First-principles data

crystal	space group	case	theory	remark	defect formation energy [eV]
NaSrBO₃	P2₁/c	point defect v_B⁰, 48-atom host supercell, chemical potentials taken from the elemental phases	r²SCAN	-	10.43
MgAu8Ga2	P-1	neutral Ga interstitial, 33-atom cell, from the pure elements	MS1	doubtful: it includes the strain energy of another functional's geometry	-0.07
InGa₂Al₅P₈	Pm	point defect Al_Ga⁰ (site 1 of 2), 32-atom host supercell, chemical potentials taken from the elemental phases	MACE-MPA-0 (machine-learned potential)	-	-0.41
BeZnTe2	P-4m2	neutral H interstitial, 32-atom cell, from the pure elements	PBEsol+D3(BJ)	doubtful: it includes the strain energy of another functional's geometry	1.56
Cr₅Ir	P4/mmm	point defect v_Cr⁰ (13-fold site), 24-atom supercell, Cr-rich conditions	r²SCAN	doubtful	1.43
Mn₅Fe₇Pd₂Ni₂	Pm	point defect Mn_Pd⁰ (next to 10 Fe and 2 Mn), 32-atom host supercell, chemical potentials taken from the elemental phases	GGA-PBEsol	doubtful	0.77
LaAg₂Zn	R3̄m	point defect Zn_La⁰, 32-atom host supercell, chemical potentials taken from the elemental phases	GGA-PBEsol	-	1.91
Cs₂LiYI₆	Fm3̄m	point defect v_Y⁰, 40-atom host supercell, chemical potentials taken from the elemental phases	GGA-PBEsol	doubtful	8.20
Ti₂MnFeRh₂Al₂	P4̄m2	point defect Fe_Mn⁰, 32-atom host supercell, chemical potentials taken from the elemental phases	r²SCAN	doubtful	-0.97
Ti3GeN	Cmcm	neutral Ti vacancy (14-fold site), 30-atom cell, from the pure elements	MACE-MPA-0 (machine-learned potential)	-	3.01
In₅Ga₂P₃As₄	Cm	point defect v_In⁰ (site 3 of 5), 42-atom host supercell, chemical potentials taken from the elemental phases	GGA-PBEsol	doubtful	3.60
Ag3Cu4	R3	neutral Cu vacancy (site 1 of 2), 28-atom cell, Ag-rich	HSE	doubtful: it includes the strain energy of another functional's geometry	0.95
Pb₆S₂Se₃Te	P3̄m1	point defect v_S⁰, 36-atom host supercell, chemical potentials taken from the elemental phases	r²SCAN	-	2.42
Li₂MgGeS₄	I4̄	point defect S_Ge⁰, 32-atom host supercell, chemical potentials taken from the elemental phases	MACE-MPA-0 (machine-learned potential)	-	3.65
La2Rh4AlGe3	P-4m2	neutral Rh vacancy (site 1 of 3), 30-atom cell, from the pure elements	r²SCAN	-	1.92
AlB₃P₂As₂	P3m1	point defect v_As⁰ (4-fold site), 32-atom host supercell, chemical potentials taken from the elemental phases	MACE-MPA-0 (machine-learned potential)	doubtful: it relaxed to a cell whose proportions differ from the given one's by over 8%	-0.52
NpS	Fm-3m	neutral S vacancy, 32-atom cell, S-rich	PBEsol+D3(BJ)-ATM	doubtful: it includes the strain energy of another functional's geometry	5.72
VTaO4	P2/c	neutral O interstitial, 24-atom cell, from the pure elements	HSE	doubtful: it includes the strain energy of another functional's geometry	2.49
In₂GaSb₃	P2₁	point defect Oᵢ⁰, 24-atom host supercell, chemical potentials taken from the elemental phases	PBEsol+D3	doubtful: it includes the strain energy of another functional's geometry	-1.28
CrIr₂Rh	I4̄m2	point defect v_Ir⁰ (site 1 of 2), 32-atom host supercell, chemical potentials taken from the elemental phases	LDA	-	2.48
Ge₈SSe₂Te₅	Pm	point defect S_Se⁰ (6-fold site), 32-atom host supercell, chemical potentials taken from the elemental phases	PET-OMat-S (machine-learned potential)	-	0.10
Ba2SrAu6	P-31m	neutral Sr-on-Ba antisite, 27-atom cell, from the pure elements	GGA-PBEsol	-	0.04
Ta5Cr	Cmmm	neutral Cr vacancy, 24-atom cell, Ta-rich	HSE	doubtful: it includes the strain energy of another functional's geometry	2.76
MgMoFe₄	F4̄3m	point defect v_Mg⁰, 24-atom host supercell, chemical potentials taken from the elemental phases	r²SCAN+rVV10	doubtful: it includes the strain energy of another functional's geometry	2.83